Simulation summary

Q: What does r²SCAN+rVV10 give for Ni on Mo's site beside an adatom of H in free-standing monolayer 2H-MoS2 (remark: not checked against measurements)?
A: The formation energy when neutral (from fcc Ni, H2 gas and bcc Mo) is 4.02 eV.

Q: What does DFT-HSE06 give for F on S's site beside a vacancy of S across the layer in free-standing monolayer 2H-WS2 (remark: the same atoms are lower as another defect; a lower bound, as the guest's own compounds aren't counted; not checked against measurements)?
A: The neutral defect formation energy (W-rich, F from F2 gas) is 0.22 eV and the neutral defect formation energy (S-rich, F from F2 gas) is 2.97 eV.

Q: What does DFT-HSE06 give for Y adatom defect on a suspended 1T-PtSe2 monolayer (remark: depends on the cell's size; the same atoms are lower as another defect; a hybrid suits the metal reservoir poorly; not checked against measurements)?
A: The neutral-defect formation energy with μ_Y from hcp Y is -0.63 eV.

Task: estimate the DFT-HSE06 result for Bi_Mo point defect in suspended monolayer 2H-MoSe2 (remark: a lower bound, as the guest's own compounds aren't counted; not checked against measurements).
Answer: Mo-rich formation energy for charge state q = 0, with bismuth supplied from solid Bi 5.65 eV and Se-rich formation energy for charge state q = 0, with bismuth supplied from solid Bi 3.34 eV